Computed values

Formula  Case  Functional  Remark  Result
B diffusion along the Σ5 (001) twist grain boundary in bcc Mo  -  r2SCAN meta-GGA  this method missed its lab check  migration barrier of the interstitial B (along [310]) 1.88 eV; migration barrier of the interstitial B (along [-130]) 1.88 eV
interfacial diffusion of B at the Rh(111)/TaN(0001) coincidence interface with Ta-terminated WC-type TaN  lattices matched 16:13 by surface cells, in-plane rotation 13.9°, TaN lattice strained to fit by 1.5% and 1.5%  DFT (PBEsol)  the same calculation in r2SCAN missed its lab check; an idealized interface  migration barrier of the interstitial B (along [-101]) 1.98 eV; migration barrier of the interstitial B (along [1-21]) 1.98 eV
interfacial diffusion of B at the Cu(111)/TaN(0001) coincidence interface with N-terminated WC-type TaN  lattices matched 4:3 by surface cells, in-plane rotation 30°, TaN lattice strained to fit by -0.6% and -0.6%  RPBE  the same calculation in r2SCAN missed its lab check; an idealized interface  migration barrier of the interstitial B (along [-101]) 0.82 eV; migration barrier of the interstitial B (along [1-21]) 0.82 eV
B diffusion along the coherent interface of Rh(111) with Ru(0001)  coincidence lattice with 1:1 surface cells, θ = 0°, ε(Ru) = -0.6%, -0.6%  RPBE  the same calculation in r2SCAN missed its lab check; an idealized interface  migration barrier of the interstitial B (along [-101]) 1.95 eV; migration barrier of the interstitial B (along [1-21]) 1.95 eV